DFT results

Within r²SCAN, Zn substituting for Al (next to 4 As) in Al2PAs [R3m] (1 in 16) (remark: doubtful: it includes the strain energy of another functional's geometry) is found to have a ΔE_sub of 1.40 eV.

Within GGA-PBEsol, substitutional zirconium in hcp Y [P6₃/mmc, #194] (1 in 36) is found to have a ΔE_sub of 0.40 eV.

Indium substituting for germanium (site 1 of 2) in SnGe₃Se₈ [P-4, #81] (1 in 6) was studied in GGA-PBEsol, where its ΔE_sub equals 0.35 eV.

Within GGA-PBE, gallium substituting for titanium (site 1 of 2) in LaTi₂TaO₈ [I-4m2, #119] (1 in 6) is found to have a ΔE_sub of 5.78 eV.

Palladium substituting for platinum in Pt₂Si₃ [P6₃/mmc, #194] (1 in 12) was studied in r²SCAN, where its ΔE_sub equals 0.68 eV.

Bromine substituting for tellurium (next to 3 Au and 1 In) in AuInTe₂ [R3m, #160] (1 in 14) was studied in LDA (remark: doubtful: it includes the strain energy of another functional's geometry), where its ΔE_sub equals -0.30 eV.

Silicon substituting for arsenic (next to 3 Al and 1 Ga) in Ga₂AlAs₂Sb [P3m1, #156] (1 in 8) was studied in PET-OMat-S (machine-learned potential), where its ΔE_sub equals 1.28 eV.

Within rev-vdW-DF2, Bi substituting for Pt in Hf2PtS2Se4 [P3m1] (1 in 4) is found to have a ΔE_sub of 1.15 eV.